The (110) surface of Co4NiIn5 (P4/mmm) (4.4 Å film) was studied in PBEsol+DMFT, where its computed bandgap energy equals 0.00 eV. Substitutional Cr on the Mo site (Cr_Mo) in MoTaN (P4/nmm) (1 in 8) was studied in MACE-MPA-0 (machine-learned potential), where its substitution energy E_sub equals 0.39 eV.